Calculated properties

[HSE] Sn2SSeTe2 (space group P3m1): N(E) within ~0.2 eV of EF = 0.203 states/eV per atom
[r²SCAN] SrGa4 (space group Fmmm): unit-cell parameter a = 6.264 Å, lattice parameter b = 6.268 Å, cell parameter along the c axis = 10.67 Å, density = 5.809 g/cc, mean NN distance = 2.732 Å, mean Ga–neighbor distance (4 nearest neighbors) = 2.613 Å
[SCAN+rVV10] InGaAs₂ (space group I-42d): V/N = 25.1 Å^3/atom
[HSE12s] FeCd₂Ag (space group P4/mmm), biaxial ε∥ = +2%, (001) plane: N(E) within ~0.2 eV of EF = 0.296 states/eV per atom, spin polarisation in the vicinity of the Fermi level = -29.86 %, largest local magnetic moment (spin contribution) = 3.619 μB